When non-polar orthorhombic (Pbcn) HfO2 (clamped to the polar phase's (101) plane at +1% biaxial strain, in its own lowest orientation) is calculated with r²SCAN+rVV10, the mean Bader charge of Hf is 2.74 e and the mean Bader charge of O is -1.37 e.